PdSrTl<sub>2</sub> (Cmcm, no. 63) / r²SCAN, from the Fermi surface / direction-averaged plasma frequency 4.45 eV
aluminum diboride (AlB<sub>2</sub>) (P6/mmm, no. 191) / r²SCAN, from the Fermi surface / direction-averaged plasma frequency 9.17 eV
Pt3Au (Pm-3m) / r²SCAN, from the Fermi surface / direction-averaged plasma frequency 6.89 eV
As<sub>2</sub>Rh<sub>3</sub>Sr (Imma, no. 74) / r²SCAN, from the Fermi surface / direction-averaged plasma frequency 2.47 eV
Br<sub>5</sub>Rb<sub>2</sub>Tl<sub>2</sub> (Ima2, no. 46) / r²SCAN+rVV10, from the Fermi surface / direction-averaged plasma frequency 1.76 eV
AsPd<sub>2</sub>Te (P-6m2, no. 187) / r²SCAN, from the Fermi surface / direction-averaged plasma frequency 5.85 eV
C<sub>4</sub>NbZr<sub>3</sub> (Pm-3m, no. 221) / r²SCAN, from the Fermi surface / direction-averaged plasma frequency 4.85 eV
Nb<sub>5</sub>O<sub>15</sub>Sr<sub>4</sub> (C2/m, no. 12) / r²SCAN, from the Fermi surface / direction-averaged plasma frequency 3.67 eV